DFT results

Within BEEF-vdW, the (111) surface of Nb2Ru6B [Fm-3m] (18.2 Å film) (remark: doubtful: it includes the strain energy of another functional's geometry) is found to have a surface energy of 2.75 J/m2. A sheet of BaSeS [Cmcm] (1 layer) was studied in HSE06+D3, where its cleavage energy equals 0.25 J/m2. A (010) slab of rhodium nickel silicide RhNi<sub>3</sub>Si<sub>2</sub> [Pmc2<sub>1</sub>] (20.7 Å thick) was studied in HISS (remark: doubtful), where its work function equals 4.69 eV. Within r2SCAN meta-GGA, neutral antisite Ni on the Rh sublattice in intermetallic Mg<sub>3</sub>Rh<sub>2</sub>NiIn<sub>3</sub> [P-62m] (27-atom simulation cell) is found to have a mean outward shift of the defect site's first shell of neighbours of -0.017 Å and a largest shift of a host atom of 0.108 Å. Li4Sn2S5O [Cm] was studied in HSE06 hybrid DFT, where its calculated band gap equals 2.87 eV. Within PET-OMat-S (machine-learned potential), Mg4Se3S [P-43m] is found to have an elastic Debye temperature of 264.2 K. Within r2SCAN+rVV10, a Sn-on-Ga substitution (next to 8 Ga and 4 Mn) in intermetallic Mn<sub>2</sub>Ga<sub>3</sub> [P4/m] (substitution level 1/18) is found to have a density of states within about 0.4 eV of the Fermi level of 0.448 states/eV per atom, a spin polarisation near the Fermi level of -10.96 % and a largest spin moment on one atom of 3.401 μB. A (110) slab of intermetallic Ti<sub>2</sub>MoAu [P4/mmm] (11.3 Å thick) was studied in HSEsol, where its work function equals 4.34 eV.